orthorhombic Ta-Ti-W compound Ta3Ti2W3 (space group Immm, #71) (uniaxial [001] strain of +1.6%) was studied in DFT-r2SCAN, where its average volume per atom equals 16.9 A^3/atom.
Within evGW0@r2SCAN, monoclinic MoMnF5 (molybdenum manganese fluoride) (space group C2/c, #15) is found to have a calculated electronic band gap of 5.20 eV.
CuAl2PS2 (space group I-4m2) was studied in DFT-HSE06, where its calculated electronic band gap equals 2.32 eV.
Experimentally, unstrained Li3N (P6/mmm) has a band gap of 2.2 eV (300 K). Within DFT-HSE06, beta-lithium nitride (+1.5% [11-20]/[1-100] shear strain) is found to have a calculated electronic band gap of 2.28 eV.
rhombohedral MgPd4O8 (magnesium palladium oxide) (space group R-3m, #166) (+1.2% [11-20]/[1-100] shear strain) was studied in DFT-r2SCAN, where its total energy per atom referenced to zero strain equals -13.31 meV per atom and its shear stress equals -4.104 GPa.
monoclinic Pb2HgS2I2 (space group C2/m, #12) was studied in rev-vdW-DF2, where its Hill shear modulus equals 9.76 GPa, its Young's modulus (Voigt–Reuss–Hill average) equals 25.60 GPa, its ν_VRH equals 0.311, its longitudinal sound speed in the polycrystalline material equals 2.283 km/s and its polycrystalline shear wave velocity equals 1.195 km/s.
MnCo2Ga3 (space group P4/mmm) was studied in MS-B86bl (remark: doubtful: it includes the strain energy of another functional's geometry), where its E_f equals -0.28 eV/atom.
Within DFT-PBEsol, tetragonal Pb2AlBiO6 (lead aluminum bismuth oxide) (space group I4/m, #87) is found to have an average volume per atom of 12.8 A^3/atom.
LaLuO3 (space group R-3c) was studied in SevenNet-l3i5+D3(BJ) (machine-learned potential) (remark: without LO-TO splitting), where its highest optical phonon frequency at Γ equals 659 1/cm.
tetragonal Ta4As5 (tantalum arsenide) (space group I4/m, #87) was studied in DFT-PBEsol, where its electronic DOS in a window of about ±0.2 eV centered on the Fermi energy equals 0.513 states/eV per atom.
rhombohedral Pb3Cd2Se5 (lead cadmium selenide) (space group R-3m, #166) was studied in MACE-MPA-0 (machine-learned potential), where its lowest zone-center optical phonon frequency (negative if imaginary) equals 27.57 1/cm.
Within DFT-r2SCAN, orthorhombic MgSc2Te4 (magnesium scandium telluride) (space group Ama2, #40) is found to have a bulk modulus K of 19 GPa.
Experiment gives Ta0.40W0.60 (alloy, A2 (bcc), Im-3m) a Debye temperature of 317 K (calorimetric, low-temperature limit). tetragonal Ta-W compound Ta2W3 (space group I4/mmm, #139) was studied in PET-OMat-S (machine-learned potential), where its c44 equals 80.92 GPa, its ν_VRH equals 0.344, its longitudinal sound speed in the polycrystalline material equals 4.502 km/s, its polycrystalline shear wave velocity equals 2.198 km/s and its Debye characteristic temperature from elastic data equals 286.4 K.
monoclinic Rh3MnAs4 (rhodium manganese arsenide) (space group Pm, #6) was studied in DFT-r2SCAN, where its cell length a equals 5.632 Å, its b lattice parameter equals 3.648 Å, its unit cell dimension c equals 6.154 Å, its crystal density equals 8.712 g/cm³, its mean NN distance equals 2.452 Å and its angle between the a and c axes of the conventional cell equals 90.77 degrees.
Within DFT-PBEsol, Ti4N3 (space group I4/mmm) (at 7.5 GPa) is found to have a reflectance at 589 nm of 55.89 %, an index of refraction at 589 nm of 2.667, a k at 589 nm of 3.277, an index of refraction at 193 nm of 2.021 and a k at 193 nm of 1.802.
orthorhombic NbNiSi3 (niobium nickel silicide) (space group Cmmm, #65) (uniaxial [001] strain of -1.6%) was studied in DFT-PBEsol, where its average volume per atom equals 14.0 A^3/atom.